- LaF3(0001), top La atom (originally bonded to 9 F) carrying 1 CF3COO (the surface has 1 F fewer), 1.33 nm² cell: r2SCAN+rVV10 La Bader charge 2.39 e, total ligand charge from Bader analysis -0.81 e, outward displacement of the La atom 0.07 Å, length of the shortest bond between La and a surface atom 2.39 Å, remaining back-bond count of the La atom to the surface 9